First-principles data

crystal  space group  system  functional  result
Mg7In2  P-31m  neutral O interstitial, 27-atom cell, In-rich  MACE-MPA-0 (machine-learned potential)  formation energy -4.67 eV
LaS₂  No. 62  -  HISS  theoretical smallest direct gap 2.245 eV